With DFT (r2SCAN), we obtain for a S atom occupying a N lattice site (SN) in Rh2LaB2N in #139 (substitution level 1/5) a substitution energy of 0.94 eV.